SrGe(BO3)2 in R-3 was studied in DFT (r2SCAN), where its rms atomic displacement of strontium per Cartesian direction at 0 K equals 0.041 Å, its rms atomic displacement of germanium per Cartesian direction at 0 K equals 0.034 Å, its rms atomic displacement of boron per Cartesian direction at 0 K equals 0.050 Å and its rms atomic displacement of oxygen per Cartesian direction at 0 K equals 0.054 Å.
Within DFT (r2SCAN), hexagonal Cs3Mo2O6F3 in P6_3/mmc is found to have an rms atomic displacement of cesium per Cartesian direction at 0 K of 0.048 Å, an rms atomic displacement of molybdenum per Cartesian direction at 0 K of 0.041 Å, an rms atomic displacement of oxygen per Cartesian direction at 0 K of 0.070 Å and an rms atomic displacement of fluorine per Cartesian direction at 0 K of 0.065 Å.